compound, space group, functional, volume [Å³ per atom]
LaIr2Ge2, P4/nmm, r2SCAN, 18.7
Ca2TmSbO6, R-3, HSE06, 13.1
MgV4W5, P4/mmm, r2SCAN, 15.0
MnZrO3, R3c, r2SCAN, 12.1